[r2SCAN] TbAg₂Si₂ (I4/mmm): colour CIELAB (L*) = 73, colour CIELAB (a*) = 4, colour CIELAB (b*) = 1, colour CIELAB (C*) = 4
[r2SCAN] hexagonal YPdAl (P-62m): nearest neighbours (Pd–Al) = 2.63 Å, nearest neighbours (Y–Pd) = 2.95 Å